Simulation summary

Task: estimate the r2SCAN+rVV10 result for La3BiS6 (Cmc21).
Answer: splitting of the top two valence bands 0.08 eV

Task: estimate the DFT-r2SCAN result for Ca4PdN2 (Cmcm).
Answer: splitting of the top two valence bands 0.00 eV

Task: estimate the DFT-r2SCAN result for monoclinic caesium lithium sulphate.
Answer: splitting of the top two valence bands 0.00 eV

Task: estimate the r2SCAN+rVV10 result for K5O2Br (Cmcm).
Answer: splitting of the top two valence bands 0.00 eV

Task: estimate the r2SCAN+rVV10 result for Na2CaCdSb2 (Pmc21).
Answer: splitting of the top two valence bands 0.01 eV

Q: What does DFT-r2SCAN give for NaGaGe (P63/mmc)?
A: The splitting of the top two valence bands is 0.00 eV.

Task: estimate the r2SCAN+rVV10 result for Cs2SnI2Cl4 (I4/mmm).
Answer: splitting of the top two valence bands 0.00 eV

Q: What does r2SCAN+rVV10 give for Cs2Pd3S4 (P63/mmc)?
A: The splitting of the top two valence bands is 0.00 eV.

Task: estimate the r2SCAN+rVV10 result for C9H16BNS (Cc).
Answer: splitting of the top two valence bands 0.00 eV

Q: What does DFT-r2SCAN give for InSiO3 (P-31m)?
A: The splitting of the top two valence bands is 0.83 eV.

Task: estimate the DFT-r2SCAN result for Ba2ZrO4 (Pbam).
Answer: splitting of the top two valence bands 0.00 eV

Q: What does r2SCAN+rVV10 give for Ba2HOAt (C2/m)?
A: The splitting of the top two valence bands is 0.12 eV.

Q: What does r2SCAN+rVV10 give for Cs2CdBr4 (dicesium cadmium tetrabromide) (P21/c)?
A: The splitting of the top two valence bands is 0.00 eV.

Q: What does r2SCAN+rVV10 give for C12H10Cl2N2O6 (P-1)?
A: The splitting of the top two valence bands is 0.18 eV.

Q: What does r2SCAN+rVV10 give for CuIn5Se8 (C2)?
A: The splitting of the top two valence bands is 0.03 eV.

Task: estimate the r2SCAN+rVV10 result for In2SeS2 (I41md).
Answer: splitting of the top two valence bands 0.00 eV

Q: What does DFT-r2SCAN give for SrMg2(AsO4)2 (P-1)?
A: The splitting of the top two valence bands is 0.01 eV.

Q: What does r2SCAN+rVV10 give for Tl3Ca2Cl7 (Cmmm)?
A: The splitting of the top two valence bands is 0.02 eV.

Task: estimate the r2SCAN+rVV10 result for Ba4Se3S (Cmmm).
Answer: splitting of the top two valence bands 0.00 eV

Task: estimate the r2SCAN+rVV10 result for C8H7BrN2 (P21/c).
Answer: splitting of the top two valence bands 0.00 eV

Task: estimate the r2SCAN+rVV10 result for RbKSiSe3 (C2/m).
Answer: splitting of the top two valence bands 0.03 eV

Q: What does r2SCAN+rVV10 give for Ba2(CN2)BrCl (Cm)?
A: The splitting of the top two valence bands is 0.00 eV.

Task: estimate the DFT-r2SCAN result for SrCa2WO6 (R-3).
Answer: splitting of the top two valence bands 0.02 eV

Task: estimate the r2SCAN+rVV10 result for SbF4 (P21/c).
Answer: splitting of the top two valence bands 0.00 eV